rhombohedral KSnBiAs₂ in R3m, no. 160 / r2SCAN+rVV10 / magnetic moment per atom: 0.00 μ_B/atom
orthorhombic CaNiAl₄ in Cmcm, no. 63 / DFT (r2SCAN) / ρ_calc: 3.28 g/cm³ / energy above the convex hull of competing phases: 25 meV/atom / cohesive energy of the solid: 3.94 eV atom⁻¹ / D(EF): 0.30 per eV per atom
tellurantimony (Sb₂Te₃) / r2SCAN with spin-orbit coupling / E_inv (r2SCAN, negative for inverted bands): -0.05 eV
orthorhombic Mo₃B₂ in Cmmm, no. 65 / DFT (LDA) / TD-DFT reflectivity R at λ = 58.4 nm: 38.6 % / TD-DFT reflectivity R at λ = 30.4 nm: 3.43 % / attenuation length at a wavelength of 58.4 nm from time-dependent DFT: 5.9 nm / attenuation length at a wavelength of 30.4 nm from time-dependent DFT: 6.8 nm